{"compound": "freestanding (-111)-oriented monoclinic ZrO2 (P21/c) thin film with a thickness of 6 cation layers", "system": "Zr-site Mg doping in the second metal layer, 1 Mg and 1 vacant O site per 44 Å² of film, uncapped", "method": "r2SCAN on r2SCAN+rVV10 geometries", "remark": "not checked against measurements; includes a move of the O vacancy to the surface", "ΔE_sol for host + rock-salt MgO → Mg-doped host + monoclinic ZrO2 [eV per Mg]": 1.317, "Δ(E_vac,near − E_vac,far) on doping (faces near to and far from the dopants) [eV]": -0.66}